First-principles data

rock-salt TiN (space group Fm-3m), (100) surface
functional: PET-MAD, on structures that it relaxed and DFT didn't
remark: on (100), with the saddle 0.03 eV below the gas
MLIP activation barrier Ea for H2O dissociation from the gas phase at MLIP-optimized geometries: 0.00 eV

VWAsP (space group Pmn21), (101) surface
functional: PET-MAD, on structures that it relaxed and DFT didn't
remark: on the As side of (101), with the saddle 0.22 eV below the gas
MLIP activation barrier Ea for H2O dissociation from the gas phase at MLIP-optimized geometries: 0.00 eV